First-principles data

## MgPbSeTe (No. 10)
HSE06 results
computed E_gap: 0.69 eV

## Co₅Cu (No. 65)
HISS results
computed E_gap: 0.00 eV

## ZnAg₂SiSSe₃ (No. 8), +2.4% biaxial strain in the (001) plane, other dimensions held
B3LYP results
computed E_gap: 2.08 eV

## Ag₂AuSe₂ (No. 12), on the lattice of AuAg2S2
PBEsol results
computed E_gap: 0.00 eV

## CI₂Se₄ (No. 33), on the lattice of CBr2Se4
HSE06+D3 results
computed E_gap: 2.20 eV

## SnHgAg₂SSe₃ (No. 8)
HSE06 results
computed E_gap: 0.45 eV

## ZrYSbO₆ (No. 149)
HSE12 results
computed E_gap: 5.60 eV

## Sn₃CuAgCo₇ (No. 44)
HSE06 results
computed E_gap: 0.00 eV

## CrCoPt2 (P4/mmm)
LDA results
remark: doubtful
computed E_gap: 0.00 eV

## orthorhombic BaSi2 (Pnma), at 4 GPa
HSE06 results
computed E_gap: 1.16 eV
experiment: BaSi2 (orthorhombic BaSi2 type, Pnma) at ambient pressure: band gap 1.3 eV (300 K, indirect)

## scandium monotelluride (No. 194), +1% biaxial strain in the (0001) plane
LDA (VWN) results
computed E_gap: 0.00 eV

## Pt₃MnLa₂As₄ (No. 115), spins ferromagnetic
HSE06 results
computed E_gap: 0.00 eV

## CrNb₄TaC₃ (No. 8)
HSE06 results
computed E_gap: 0.00 eV

## TaSrF₇ (No. 11)
LDA results
computed E_gap: 5.39 eV

## C9H5N (P-1), +0.75% biaxial strain in the (001) plane
rVV10 results
computed E_gap: 2.76 eV

## PbIrNb (No. 216)
HSE06 results
computed E_gap: 1.39 eV